Simulation summary

SrIn₃Bi₂ (space group No. 12)
functional: r2SCAN+rVV10
ρ × λ (worst axis): 52.2 ×10⁻¹⁶ Ω m²

SrFe₂Sn₂ (space group No. 59)
functional: r2SCAN
ρ × λ (worst axis): 55.7 ×10⁻¹⁶ Ω m²